Simulation summary

Crystal & Symmetry & Theory & Remark & Formation energy referenced to the P4/mmm phases of Ti₃NbPd₂ and Ti₃NbPt₂ [meV per atom] \\
\hline
tetragonal Ti₃NbPdPt & I4/mmm, No. 139 & TPSS & doubtful: it includes the strain energy of another functional's geometry & -14.62 \\